C₁₄H₆Ag₂N₂NiO₁₀ [P1̄] / r²SCAN+rVV10 / m*_DOS,h: 4.8 m_e / 300 K effective density of valence-band states NV: 2.6e+20 per cm³ / energy separation to the next valence band of the same spin: 0.11 eV
FeGeF₄ [C2/c] / r²SCAN+U+rVV10 / m*_DOS,h: 16 m_e / 300 K effective density of valence-band states NV: 1.6e+21 per cm³ / energy separation to the next valence band of the same spin: 0.10 eV
GeAsTe [Pnna] / r²SCAN+rVV10 / m*_DOS,h: 4.7 m_e / 300 K effective density of valence-band states NV: 2.5e+20 per cm³ / energy separation ΔE to the next valence band: 0.00 eV
LaAgBr₄ [C2/m] / r²SCAN+rVV10 / m*_DOS,h: 2.0 m_e / 300 K effective density of valence-band states NV: 7e+19 per cm³ / energy separation ΔE to the next valence band: 0.32 eV
antimony trisulfide [P2₁/c] / r²SCAN+rVV10 / m*_DOS,h: 2.1 m_e / 300 K effective density of valence-band states NV: 7.5e+19 per cm³ / energy separation ΔE to the next valence band: 0.11 eV
C₅H₇N₂O₃PZn [P2₁/c] / r²SCAN+rVV10 / m*_DOS,h: 4.6 m_e / 300 K effective density of valence-band states NV: 2.5e+20 per cm³ / energy separation ΔE to the next valence band: 0.00 eV
yttrium nitrate [P2₁/c] / r²SCAN+rVV10 / m*_DOS,h: 11 m_e / 300 K effective density of valence-band states NV: 9.6e+20 per cm³ / energy separation ΔE to the next valence band: 0.00 eV
ScPSe₂S₂ [P1̄] / r²SCAN+rVV10 / m*_DOS,h: 2.2 m_e / 300 K effective density of valence-band states NV: 8.4e+19 per cm³ / energy separation ΔE to the next valence band: 0.03 eV
Mn₂VI₆ [C2/m] / r²SCAN+U+rVV10 / m*_DOS,h: 2.0 m_e / 300 K effective density of valence-band states NV: 7e+19 per cm³ / energy separation to the next valence band of the same spin: 0.07 eV
ScIBr₂ [C2/m] / r²SCAN+rVV10 / m*_DOS,h: 1.6 m_e / 300 K effective density of valence-band states NV: 4.9e+19 per cm³ / energy separation ΔE to the next valence band: 0.03 eV
CeY₂I₆ [C2/m] / r²SCAN+rVV10 / m*_DOS,h: 11 m_e / 300 K effective density of valence-band states NV: 9.5e+20 per cm³ / energy separation to the next valence band of the same spin: 0.00 eV
MgIBr [P2₁/m] / r²SCAN+rVV10 / m*_DOS,h: 2.5 m_e / 300 K effective density of valence-band states NV: 9.9e+19 per cm³ / energy separation ΔE to the next valence band: 0.20 eV
SnGeSe₃ [P2₁/c] / r²SCAN+rVV10 / m*_DOS,h: 1.0 m_e / 300 K effective density of valence-band states NV: 2.6e+19 per cm³ / energy separation ΔE to the next valence band: 0.19 eV
ScPaTe4 [P2/m] / r²SCAN+rVV10 / m*_DOS,h: 2.4 m_e / 300 K effective density of valence-band states NV: 9.1e+19 per cm³ / energy separation ΔE to the next valence band: 0.23 eV
CsTi(C₂O₄)₂·5H₂O [P2₁/m] / r²SCAN+U+rVV10 / m*_DOS,h: 13 m_e / 300 K effective density of valence-band states NV: 1.2e+21 per cm³ / energy separation to the next valence band of the same spin: 0.00 eV / splitting between the highest spin-up and highest spin-down valence states: 1.84 eV
HoSCl [Pmmn] / r²SCAN+rVV10 / m*_DOS,h: 2.0 m_e / 300 K effective density of valence-band states NV: 6.9e+19 per cm³ / energy separation ΔE to the next valence band: 0.02 eV